Simulation summary

AlAg8(100) surface in I4/mmm, #139 (thickness t = 12.8 Å) was studied in EAM (force field), where its γ_surf equals 1.09 J m⁻². Within HSE06 hybrid DFT, Ga2Ba3(110) surface in C2/c, #15 (thickness t = 6.1 Å) (remark: doubtful: it includes the strain energy of another functional's geometry) is found to have a γ_surf of 0.30 J m⁻².